DFT results

(100) surface of Si0.5Ge0.5 whose dimers each carry OH on silicon and H on germanium, on alternate sides of the row, etch step (*Ge)2(*GeH)Si(OH) + HCl(g) → (*Ge)2(*GeH)SiCl + H2O(g) (HCl replacing OH), 1.22 nm² slab cell, reaction at the Si with starting bonds of 1.66 Å to O and 2.39, 2.39 and 2.46 Å to Ge, of which the 1.66 Å one is cleaved | transition-state theory on HSE06-D3(BJ)//r²SCAN+rVV10 (remark: r2SCAN+rVV10 missed its lab check on barriers; one random arrangement of the alloy) | log10 of the rate of crossing the barrier in s⁻¹ (from the gas at 1 Torr, per free site, 25 °C) -5.4 | log10 of the rate of crossing the barrier in s⁻¹ (from the gas at 1 Torr, per free site, 250 °C) -2.1 | log10 of the rate of crossing the barrier in s⁻¹ (from the gas at 1 Torr, per free site, 600 °C) -0.2 | log10 of the rate constant of crossing the barrier in s⁻¹ (from the adsorbed state, 25 °C) -2.5 | log10 of the rate constant of crossing the barrier in s⁻¹ (from the adsorbed state, 250 °C) 3.8 | log10 of the rate constant of crossing the barrier in s⁻¹ (from the adsorbed state, 600 °C) 7.2
Si(110), with one H on each top Si atom, etch step (*Si)(*SiH)2Si(OH) + HF(g) → (*Si)(*SiH)SiF(OH) + *SiH2 (HF breaking the Si-Si chain bond), 1.25 nm² cell | transition-state theory on RPBE//r²SCAN+rVV10 (remark: r2SCAN+rVV10 missed its lab check on barriers) | log10 of the rate of crossing the barrier in s⁻¹ (from the gas at 1 Torr, per free site, 25 °C) -25.0 | log10 of the rate of crossing the barrier in s⁻¹ (from the gas at 1 Torr, per free site, 250 °C) -13.1 | log10 of the rate of crossing the barrier in s⁻¹ (from the gas at 1 Torr, per free site, 600 °C) -6.7 | log10 of the rate constant of crossing the barrier in s⁻¹ (from the adsorbed state, 25 °C) -18.7 | log10 of the rate constant of crossing the barrier in s⁻¹ (from the adsorbed state, 250 °C) -5.6
α-cristobalite SiO2(101) with 4.9 Si-CH3 per nm², etch step (*O)3Si(CH3) + H2O(g) → (*O)3Si(OH) + CH4(g) (H2O replacing CH3), simulation box with 1.63 nm² in-plane area | transition-state theory on r²SCAN+rVV10 (remark: this method missed its lab check on barriers) | log10 of the rate of crossing the barrier in s⁻¹ (from the gas at 1 Torr, per free site, 25 °C) -29.6 | log10 of the rate of crossing the barrier in s⁻¹ (from the gas at 1 Torr, per free site, 250 °C) -16.1 | log10 of the rate of crossing the barrier in s⁻¹ (from the gas at 1 Torr, per free site, 600 °C) -8.8 | log10 of the rate constant of crossing the barrier in s⁻¹ (from the adsorbed state, 25 °C) -25.4 | log10 of the rate constant of crossing the barrier in s⁻¹ (from the adsorbed state, 250 °C) -9.5 | log10 of the rate constant of crossing the barrier in s⁻¹ (from the adsorbed state, 600 °C) -1.1
otherwise H-covered 4H-SiC(0001) with bilayer steps, reaction C2H2(g) → C2H2* (addition to dangling bonds; one C atom bonds to the bare site) at a bare C atom at a step's edge, a neighbouring C bears H, 2.62 nm² cell | transition-state theory on ωB97M-V//r²SCAN+rVV10 with a CCSD(T) cluster correction (remark: r2SCAN+rVV10 missed its lab check on barriers) | log10 of the rate of crossing the barrier in s⁻¹ (from the gas at 1 Torr, per free site, 1100 °C) 2.6 | log10 of the rate of crossing the barrier in s⁻¹ (from the gas at 1 Torr, per free site, 1350 °C) 2.8 | log10 of the rate of crossing the barrier in s⁻¹ (from the gas at 1 Torr, per free site, 1600 °C) 2.9
hydrogen-covered germanium (001) 2×1 surface, reaction Si3H8(g) + H* → SiH3* + Si2H6(g) (exchange with a surface group; the molecule's Si atom gives one of its own H atoms to the leaving group, and takes the surface's) at a surface Ge atom, slab model with a 2.56 nm² lateral cell | transition-state theory on ωB97M-V//r²SCAN+rVV10 (remark: not checked against measurements; a higher saddle may lie on the way) | log10 of the rate of crossing the barrier in s⁻¹ (from the gas at 1 Torr, per free site, 300 °C) -11.0 | log10 of the rate of crossing the barrier in s⁻¹ (from the gas at 1 Torr, per free site, 400 °C) -9.2 | log10 of the rate of crossing the barrier in s⁻¹ (from the gas at 1 Torr, per free site, 500 °C) -7.8 | log10 of the rate constant of crossing the barrier in s⁻¹ (from the adsorbed state, 300 °C) -4.0 | log10 of the rate constant of crossing the barrier in s⁻¹ (from the adsorbed state, 400 °C) -1.5 | log10 of the rate constant of crossing the barrier in s⁻¹ (from the adsorbed state, 500 °C) 0.3
α-AlF3(01-12) with a single AlF3 ad-unit, ligand transfer F* + SiCl4 → Cl* + SiFCl3, which hands Cl to the added Al atom (originally bonded to 5 F), periodic surface cell, 1.92 nm² in area | transition-state theory on r²SCAN+rVV10 (remark: this method missed its lab check on barriers; a higher saddle may lie on the way; the barrier may be largely the molecule's release from another site; the products lie above the transition state) | log10 of the rate of crossing the barrier in s⁻¹ (from the gas at 1 Torr, per free site, 150 °C) -5.8 | log10 of the rate of crossing the barrier in s⁻¹ (from the gas at 1 Torr, per free site, 250 °C) -4.3 | log10 of the rate of crossing the barrier in s⁻¹ (from the gas at 1 Torr, per free site, 350 °C) -3.4 | log10 of the rate constant of crossing the barrier in s⁻¹ (from the adsorbed state, 150 °C) -1.9 | log10 of the rate constant of crossing the barrier in s⁻¹ (from the adsorbed state, 250 °C) 0.9 | log10 of the rate constant of crossing the barrier in s⁻¹ (from the adsorbed state, 350 °C) 2.8
GaN(0001) with H background coverage around the reaction site, reaction NH3(g) + C2H5* → NH2* + C2H6(g) (exchange with a surface group; the molecule's H atom bonds to the surface group's C atom, and the rest of the molecule stays on the surface) at a surface Ga atom, 75% H coverage of the top-layer atoms, H bonded to a neighbouring Ga, lateral cell area 1.05 nm² | transition-state theory on HSE06-D3(BJ)//r²SCAN+rVV10 (remark: not checked against measurements) | log10 of the rate of crossing the barrier in s⁻¹ (from the gas at 1 Torr, per free site, 700 °C) 2.1 | log10 of the rate of crossing the barrier in s⁻¹ (from the gas at 1 Torr, per free site, 900 °C) 2.2 | log10 of the rate of crossing the barrier in s⁻¹ (from the gas at 1 Torr, per free site, 1100 °C) 2.3 | log10 of the rate constant of crossing the barrier in s⁻¹ (from the adsorbed state, 700 °C) 3.2 | log10 of the rate constant of crossing the barrier in s⁻¹ (from the adsorbed state, 900 °C) 4.8 | log10 of the rate constant of crossing the barrier in s⁻¹ (from the adsorbed state, 1100 °C) 5.9
β-Si3N4(0001) with NH2 and NH coverages of 6.0 and 6.0 nm⁻², etch step (*N)2(*NH)SiH + H2O(g) → (*N)2SiH(OH)···*NH2 (H2O adding across the Si-N back bond (to *NH)), simulation box with 1.50 nm² in-plane area | transition-state theory on HSE06-D3(BJ)//r²SCAN+rVV10 (remark: r2SCAN+rVV10 missed its lab check on barriers) | log10 of the rate of crossing the barrier in s⁻¹ (from the gas at 1 Torr, per free site, 25 °C) -18.0 | log10 of the rate of crossing the barrier in s⁻¹ (from the gas at 1 Torr, per free site, 250 °C) -9.5 | log10 of the rate of crossing the barrier in s⁻¹ (from the gas at 1 Torr, per free site, 600 °C) -4.8 | log10 of the rate constant of crossing the barrier in s⁻¹ (from the adsorbed state, 25 °C) -14.1 | log10 of the rate constant of crossing the barrier in s⁻¹ (from the adsorbed state, 250 °C) -3.0 | log10 of the rate constant of crossing the barrier in s⁻¹ (from the adsorbed state, 600 °C) 2.8
hydroxylated α-Al2O3(0001) surface (15.3 bridging OH nm⁻²), reaction O-H* + Si2Cl6 → O-Si(SiCl3)Cl2* + HCl (first ligand exchange; SiCl3 = trichlorosilyl), slab model with a 1.37 nm² lateral cell | transition-state theory on r²SCAN+rVV10 (remark: this method missed its lab check on barriers) | log10 of the rate of crossing the barrier in s⁻¹ (from the gas at 1 Torr, per free site, 100 °C) -3.1 | log10 of the rate of crossing the barrier in s⁻¹ (from the gas at 1 Torr, per free site, 200 °C) -2.4 | log10 of the rate of crossing the barrier in s⁻¹ (from the gas at 1 Torr, per free site, 300 °C) -2.0 | log10 of the rate of crossing the barrier in s⁻¹ (from the gas at 1 Torr, per free site, 400 °C) -1.6